Calculated properties

rhombohedral BaAl₂O(BO₃)₂ (R32, rhombohedral) | DFT (r2SCAN) | net spin moment 0.00 Bohr magnetons per atom